First-principles data

Crystal; Space group; Case; Functional; Remark; Substitution energy [eV]
TiCr2; Fd-3m; Nb substituting for Ti, 1 in 8; PBEsol; -; 0.0
TiRu3RhAl3; P4mm; Mo_Ti center, sublattice concentration 1/4; MACE-MPA-0 (machine-learned potential); -; 1.8
Al6C3N2; R-3m; B substituting for C (4-fold site), 1 in 12; r2SCAN; doubtful; 2.6
wurtzite-stannite Cu2HgGeS4; Pmn21; Si substituting for Ge, 1 in 4; TM; doubtful: it includes the strain energy of another functional's geometry; -0.9
Ti3Sn; Pm-3m; Hf substituting for Sn, 1 in 8; PBEsol; -; 1.4
nevskite (BiSe); P-3m1; Ag_Bi center (site 2 of 3), sublattice concentration 1/18; rVV10; doubtful; 0.9
Y4GeBi2Te; P2/m; I_Te center, sublattice concentration 1/4; PBEsol; -; 0.6
Ir3Ni4; I4/mmm; Rh_Ir center (next to 8 Ir and 4 Ni), sublattice concentration 1/15; PET-OMat-S (machine-learned potential); -; 0.0
Pt3SSe3Te2; Cm; Sb substituting for Te (site 2 of 2), 1 in 12; HSE06+D3(BJ); -; -0.2
Fe2NiTe2; -; Co_Fe center in a sheet, sublattice concentration 1/8; PBEsol; -; 0.0
HgSe; P42/mnm; Li_Hg center, sublattice concentration 1/16; r²SCAN+D3(BJ)-ATM; -; -1.1
laitakarite (Bi4Se3); -; Ge_Bi center (6-fold site), sublattice concentration 1/16; LDA; -; 0.4
rock-salt HfC; -; Pt_Hf center, sublattice concentration 1/16; r2SCAN; -; 5.2
CrB-type MnB; -; Cr_Mn center, sublattice concentration 1/12; PBEsol; -; 0.2
Mo3Al2C; P4132; Mn_Mo center, sublattice concentration 1/12; r2SCAN; doubtful: it includes the strain energy of another functional's geometry; -0.2
BaIn2S2Se2; Cccm; P_S center, sublattice concentration 1/8; HSE06; -; 2.5